Computed values

InGaZnO4 (amorphous, quench rate = 270 K/ps), O atom (bonded to 1 In, 1 Ga and 2 Zn; 3.71 Å from the defect) at interstitial H (charge -1; as a hydroxyl; nearest metals Ga at 2.3 Å, Ga at 2.6 Å, In at 2.9 Å, Ga at 2.9 Å and Zn at 3.0 Å) by LAK on r2SCAN geometries (remark: such values missed their lab check; a learned potential made the glass; metals trap two of the electrons, and in HSE06 such forms are almost never as stable as charge +1; includes a lasting rearrangement of the glass) -> C_Q (e²qQ/h) of ¹⁷O 3.10 MHz